Calculated properties

Within a mean-field microkinetic model on optB88-vdW//rev-vdW-DF2 (worse than guessing on published processes), plasma-free (thermal) ALD of Mo on Mo(110) (dosing order: H2Mo(EtCp)2, N2O) (doses: 10 Pa for 2 s then 100 Pa for 10 s, with 5 s purges) (remark: this model missed its lab check; the precursor already loosens a ligand as it lands; the model has no sink for the precursor's carbon, so any that stays limits growth; saturation is unsure, as dense layers rebuild the surface; no growth of Mo, with solid MoO2 favoured; that may be false, as this functional puts deposition too far uphill) is found to have a net Mo deposition per ALD cycle at 100 °C of 0.00 atoms/nm², a net Mo deposition per ALD cycle at 200 °C of 0.00 atoms/nm² and a net Mo deposition per ALD cycle at 300 °C of 0.00 atoms/nm².
thermal ALD of Mo3Si on Si-terminated Mo3Si(110) from MoF6, then SiHCl3, then H2 (doses: 10 Pa for 2 s then 100 Pa for 10 s then 100 Pa for 10 s, with 5 s purges) was studied in a mean-field microkinetic model on rev-vdW-DF2 (worse than guessing on published processes) (remark: this model missed its lab check; some by-products' volatility is assumed; saturation is unsure, as dense layers rebuild the surface; etching; that may be false, as this functional puts deposition too far uphill), where its net Mo deposition per ALD cycle at 300 °C equals -0.25 atoms/nm² and its net Si deposition per ALD cycle at 300 °C equals -0.083 atoms/nm².